When the recoil ejection of Si from the surface of bare Si0.5Ge0.5(100), with buckled dimers (p(2×2)) (kick along the outward normal to the Si atom, which has 2 Si-Ge and 1 Si-Si bonds to the surface and lies 0.90 Å below the highest atom, 1.22 nm² cell at 0 K) is calculated with r²SCAN molecular dynamics (remark: not checked against measurements), the outward kinetic energy left to the Si once it has escaped (estimated after a recoil of 6.718 eV) is 0.12 eV and the outward kinetic energy left to the Si once it has escaped (estimated after a recoil of 8.783 eV) is 2.43 eV.
When the recoil ejection of Si from the surface of clean (100) surface of silicon with buckled dimers in a p(2×2) arrangement (kick 50° from the outward normal at a random open azimuth to the Si atom, which has 3 Si-Si bonds to the surface and is outermost, 1.18 nm² cell at 0 K) is calculated with r²SCAN molecular dynamics (remark: not checked against measurements), the outward kinetic energy left to the Si once it has escaped (estimated after a recoil of 14.27 eV) is 0.04 eV.